DFT results

BaZnOSe (space group Cmcm, #63) was studied in r²SCAN, where its energy separation ΔE to the next valence band equals 0.29 eV.

Within r²SCAN, CdZnGa$_{4}$S$_{8}$ (space group P$\bar{4}$, #81) is found to have an energy separation ΔE to the next valence band of 0.00 eV.

La2TiVN5 (space group Cmc21) was studied in r²SCAN, where its energy separation ΔE to the next valence band equals 0.33 eV.

Cs3K2TlF6 (space group C2/m) was studied in r²SCAN, where its energy separation ΔE to the next valence band equals 1.26 eV.

PtSiSb (space group Pbca, #61) was studied in r²SCAN, where its energy separation ΔE to the next valence band equals 0.10 eV.

Within r2SCAN+rVV10, PbAl$_{2}$Se$_{2}$S$_{2}$ (space group Cccm, #66) is found to have an energy separation ΔE to the next valence band of 0.10 eV.

Within r2SCAN+rVV10, C7H11NO7 (space group P21) is found to have an energy separation ΔE to the next valence band of 0.00 eV.

Within r2SCAN+rVV10, Ac$_{2}$NSeBr (space group C2/m, #12) is found to have an energy separation ΔE to the next valence band of 0.40 eV.

β-Al2TiO5 (space group Cmcm) was studied in r²SCAN, where its energy separation ΔE to the next valence band equals 0.26 eV.

Within r²SCAN, Cs$_{2}$Tl$_{3}$F$_{5}$ (space group C2/m, #12) is found to have an energy separation ΔE to the next valence band of 0.21 eV.

Within r2SCAN+rVV10, RbHgIF$_{2}$ (space group P2$_{1}$/m, #11) is found to have an energy separation ΔE to the next valence band of 0.00 eV.

CaHg$_{4}$F$_{10}$ (space group I4/m, #87) was studied in r²SCAN, where its energy separation ΔE to the next valence band equals 0.00 eV.

TaCu$_{3}$Po$_{4}$ (space group P$\bar{4}$3m, #215) was studied in r2SCAN+rVV10, where its energy separation ΔE to the next valence band equals 0.00 eV.

Y4N2S3 (space group C2/m) was studied in r²SCAN, where its energy separation ΔE to the next valence band equals 0.65 eV.

C$_{16}$H$_{26}$N$_{2}$S$_{2}$ (space group P$\bar{1}$, #2) was studied in r2SCAN+rVV10, where its energy separation ΔE to the next valence band equals 0.20 eV.

Pb2TeI2 (space group P-3m1) was studied in r2SCAN+rVV10, where its energy separation ΔE to the next valence band equals 0.59 eV.